adsorbate-free Ru (0001) facet, O atom (bonded to C and Hf, and to Ru of the surface; one of 3 alike) of intact adsorbed Hf(OiPr)4, coverage 0.63 per nm² by r²SCAN+rVV10 -> O–C bond length 1.43 Å, O–Hf bond length 2.12 Å, oxygen–ruthenium bond distance to the surface 2.17 Å, Δz above the uppermost heavy atom of the adsorbate-free surface 2.3 Å